DFT results

compound & symmetry & system & theory & result \\
\hline
tetragonal LuSc3Zn2In2 & I4mm & - & r2SCAN+D3(BJ)-ATM & DOS near EF (about ±0.4 eV) 0.597 states/eV per atom; energy relative to the composition-weighted average of Sc2ZnIn and Lu2ZnIn in their P4/mmm forms 3.675 meV atom⁻¹ \\
monoclinic CsKBe2Br6 & Cm & +0.75% isotropic strain within the (100) plane & DFT (PBEsol) & energy difference ΔE with respect to the unstrained lattice 0.381 meV atom⁻¹; average in-plane stress (σxx + σyy)/2 (tensile > 0) 0.253 GPa \\